DFT results

a-SiO2 (4.1 OH/nm²), reaction [C2H3O2]* + Mo(CO)6 → [C2H3O2]Mo(CO)5* + CO at a full inhibitor layer of acetic acid (bound by AcOH + OH* → C2H3O2* + H2O; 3.4 per nm²), 1.45 nm² cell, gas at 10 Pa by transition-state theory on rev-vdW-DF2//r²SCAN+rVV10 (remark: not checked against measurements; from a constrained structure, not a true saddle; one patch of a glass that a learned potential made; the slab has a lower form; with estimated vibrations) → base-10 logarithm of the per-site net rate in s⁻¹ at 150 °C, assuming no competing reactions -10.9, base-10 logarithm of the per-site net rate in s⁻¹ at 250 °C, assuming no competing reactions -8.9, base-10 logarithm of the per-site net rate in s⁻¹ at 350 °C, assuming no competing reactions -7.4